Calculated properties

Formula	Symmetry	Case	Method	Remark	Result
O2 adsorbed on GaN(0001), with three Cl for every four top Ga atoms	-	coverage 0.95 per nm², intact	RPBE-D3//r2SCAN+rVV10	not checked against measurements; the slab has an unscreened polarization field	E_ads (negative for stable adsorption) -0.08 eV
gas-phase allyl/chloride exchange between (C5H5)Ni(C3H5) and SiCl4, forming (C5H5)NiCl and SiCl3CH2CHCH2	-	-	PBE0-D3(BJ)//ωB97X-D3(BJ)	not checked against measurements	enthalpy change from reactants to products at 298 K -9.0 kJ mol⁻¹
antipolar o-Hf0.25Zr0.75O2 (Pbca) with 12.5% Al cation substitution compensated by 3.12% vacancies on the O sublattice	-	stress-free, one quasi-random Zr21Hf7Al4O62 cell	LDA	not checked against measurements	calculated bandgap (counting any defect levels) 3.6 eV
w-AlN	-	substitutional B on the Al site paired with a vacancy on the N sublattice (B_Al–V_N), charge +3, Cs symmetry, local vibrational mode: the highest of 2	r2SCAN	-	proportion of the vibrational mode's kinetic energy localised on the boron of the defect 0.58; kinetic energy distribution (KED) fraction for the more strongly contributing of 2 N atoms located 1.52 Å from the defect B 0.13; fraction of the mode's kinetic energy on an N atom 1.52 Å from the defect's B (smaller fraction of 2 such atoms) 0.10; mode kinetic energy fraction on N at 1.54 Å from the defect's B 0.02; vibration angle of the defect's B atom with respect to the c-axis 84 degrees
the aqueous cleavage of the Si-O bond of Si(OH)2F-OSiH3 (a cluster model of SiO2) by HF2⁻	-	1 further explicit water, etchant at 1 mol/L, associative path	ωB97M-V/C-PCM//B3LYP-D4	this method missed its lab check; with so few waters the separated reactants lie too high, so the etchant seems too reactive	relative Gibbs energy of the pre-reactive complex (25 °C, separated reactants as zero) 1.6 kJ mol⁻¹; relative Gibbs energy of TS1 (Si-F formation, 25 °C, separated reactants taken as zero) 19.8 kJ mol⁻¹; Gibbs energy of the addition intermediate at 25 °C measured from the isolated reactants 4.6 kJ mol⁻¹; ΔG_TS2 (Si-O breaking + H transfer, T = 25 °C, relative to the free reactants) 35.0 kJ mol⁻¹; Gibbs free energy change from the separated reactants to the product complex at 25 °C -12.3 kJ mol⁻¹
In-Ga-Zn oxide (amorphous, 1:2:1 metal atomic ratio)	-	O atom (bonded to 2 In and 1 Ga; 3.70 Å from the defect) at interstitial H (charge -1; as H on metal; nearest metals Zn at 1.6 Å, Ga at 1.8 Å, Ga at 2.6 Å, Ga at 3.2 Å and In at 3.2 Å)	r2SCAN	such values missed their lab check; a learned potential made the glass; usually not the lowest form at this charge; includes a lasting rearrangement of the glass	¹⁷O quadrupole coupling constant (C_Q) 5.14 MHz; EFG tensor asymmetry 0.55
cubic GaAs	F-43m, cubic	B_Ga substitutional defect at a 30° Shockley partial with As core, Burgers vector 1/6⟨112⟩, line along ⟨110⟩, glide plane (111), core structure: glide set, with its core atoms paired along the line, one defect per 16.0 Å of line	r2SCAN	this method missed its lab check in Si	E_b to the dislocation (q = 0, E_b > 0 attractive) 0.31 eV
regular Si-Si bond with added OH near the interface of nitrided SiO2 on Si(001)	-	1.2 Å into the Si from interface 1	r2SCAN	one site in one model; a lower structure may be missing; not checked against measurements	passivation ΔE referenced to molecular O2 and H2, midgap Fermi level of Si, negative if exothermic -2.95 eV; passivation energy with H2O, releasing 1/2 H2 (negative if exothermic, Fermi level at Si midgap) -0.47 eV
Al(CH3CH(CH2)CH3)3(ads) + CuCl(ads) → Al(CH3CH(CH2)CH3)3Cl(ads) + Cu(ads) on η2-CuAl(001) with mixed Al/Cu termination, axes b < c < a	-	-	harmonic transition-state theory on rev-vdW-DF2	this method missed its lab check on barriers; a pose with a barely broken bond is lower; only an estimate, as no saddle converged	log10 of the forward reaction rate per site in s⁻¹ at unit coverages and 200 °C -5.1; log10 of the forward reaction rate per site in s⁻¹ at unit coverages and 300 °C -2.1; log10 of the forward reaction rate per site in s⁻¹ at unit coverages and 400 °C 0.0
SiCl(CH3)3 + HBr → SiBrCl(CH3)2 + CH4 (gas-phase protonolysis)	-	-	PW6B95-D3(BJ)//ωB97X-D3(BJ)	-	enthalpy change from reactants to products at 298 K -98.6 kJ mol⁻¹
Pd2Si	P-62m	interstitial B, most stable site, B taken from B2H6 with release of H2	r2SCAN+rVV10 on rescaled r2SCAN geometries	not checked against measurements	solution energy E_sol excluding zero-point energy 1.03 eV; solution energy with zero-point vibrational energy (ZPVE) evaluated at the r2SCAN level 0.68 eV
indium cluster (n = 3) on a bare InP(110) substrate	-	lowest form found, unreacted with the surface	PBEsol	the same calculation in r2SCAN+rVV10 missed its lab check; the flat form isn't level	binding energy per atom relative to isolated adatoms (positive = bound) 0.27 eV; energy to remove one atom from the cluster as an isolated adatom 0.50 eV; binding energy per atom relative to free atoms (positive = bound) 2.39 eV